| Formula | System | Functional | Remark | Result |
|---|---|---|---|---|
| Al substituting for Si at the coincidence interface of C54 TiSi2(001) with N-terminated wurtzite AlN(000-1) | one solute atom per 0.79 nm², matched at 4:9 surface cells, rotated by 0.1°, AlN strained by 2.5% and 1.9%, with a the shortest axis and c the longest | r2SCAN meta-GGA | not checked against measurements; an idealized interface, with no sites tried inside the AlN | energy of the solute at its most stable segregation site minus that on a substitutional site in bulk TiSi<sub>2</sub> -0.88 eV |
| substitutional W on a Si site at the C54 TiSi<sub>2</sub>(001)/bcc Ta(110) coincidence interface | 1.18 nm² of interface per impurity atom, 6:15 surface cell coincidence, in-plane misorientation 10.7°, Ta slab strained by 1.6% and 0.2%, a axis shortest and c axis longest | RPBE | not checked against measurements; an idealized interface, with no sites tried inside the Ta | energy of the solute at its most stable segregation site minus that on a substitutional site in bulk TiSi<sub>2</sub> -2.02 eV |
| P substitution for Si at the (101) TB of C54 TiSi<sub>2</sub> | Si-site substitution at a distance of 2.0 Å from the boundary plane, 0.80 nm² per solute atom, lattice parameters ordered a < b < c | r2SCAN meta-GGA | not checked against measurements | bulk-to-segregation-site energy difference for the solute, substitutional in bulk TiSi<sub>2</sub> as reference (negative = exothermic segregation) 0.20 eV |
| substitutional W on a Si site at the C54 TiSi<sub>2</sub>(001)/Si-terminated 3C-SiC(111) coincidence interface | 1 solute per 0.59 nm², 3:7 surface-cell coincidence, twist 10.7°, SiC strain 1.6% and 1%, axes set so that a < b < c | DFT (PBEsol) | not checked against measurements; an idealized interface, with no sites tried inside the SiC | energy of the solute at its most stable segregation site minus that on a substitutional site in bulk TiSi<sub>2</sub> -2.56 eV |